Calculated properties

With r²SCAN+U, with HSE06's ε∞, we obtain for BaMn2O4 (space group P21/m) a highest phonon frequency at Γ with the non-analytical term correction of 702 1/cm. With r²SCAN+rVV10, we obtain for AgHg2AlTe4 (space group I-42m) a V/N of 32.5 Å^3/atom.